Calculated properties

When PtNbSi(001) (space group Pnma) (11.0 Å thick film) is calculated with LDA, the vacuum work function is 4.5 eV.
When a free-standing 2D crystal of Sn3Se4 (space group R-3m) (thickness 1 layer) is calculated with vdW-DF-cx (remark: doubtful), the density of states N(E) averaged over approximately EF ± 0.2 eV is 0.479 states/eV per atom.
When Sn3FeLa(100) (space group I4mm) (9.3 Å thick film) is calculated with vdW-DF2, the net magnetic moment μ is 0.2 μ_B/atom.
We ran mTASK on a sheet of Sb6Se2Te7 (space group Cm) (2 layers) and found that its calculated electronic band gap is 0.9 eV.
When TiZr2Hf3Ge3 (space group Amm2) is calculated with SG4 (remark: doubtful: it includes the strain energy of another functional's geometry), the ΔHf is -0.7 eV per atom.
We ran r2SCAN+SOC on AlAg3 (space group C2/m) and found that its density of states N(E) averaged over approximately EF ± 0.2 eV is 0.259 states/eV per atom.
When CoAuNa2O4(010) (space group Amm2) (7.2 Å thick film) is calculated with HSE06 (remark: not the ground state), the net magnetic moment μ is 0.2 μ_B/atom.
We ran r2SCAN on ordered Sb2Se0.5Te2.5 (space group Imm2) and found that its ΔHf is 0.0 eV per atom.